- gas-phase reaction SnF4(C2H4) → SnF4 + C2H4: a collision-limit estimate on ωB97M(2)//PBE0-D3(BJ) (remark: not checked against measurements; a ligand is only loosely held) log10 of an upper bound on the high-pressure rate constant in s⁻¹ (200 °C) 12.9
- Ge in Fd-3m, cubic, in biaxial tension in (111), equal strains in the plane, free along its normal: r2SCAN (remark: on a k-mesh that may miss the band edges) theoretical band gap (at 10% biaxial strain) 0.00 eV, theoretical band gap (at 12% biaxial strain) 0.00 eV, theoretical band gap (at 14% biaxial strain) 0.00 eV, theoretical band gap (at 16% biaxial strain) 0.00 eV, theoretical band gap (at 18% biaxial strain) 0.00 eV, theoretical band gap (at 20% biaxial strain) 0.00 eV